Task: estimate the DFT (PBEsol) result for Ti5O (C2/c).
Answer: average volume per atom 14 A^3/atom

Task: estimate the SevenNet-l3i5 (machine-learned potential) result for ZrIrAlGa (Cmc21).
Answer: average volume per atom 17 A^3/atom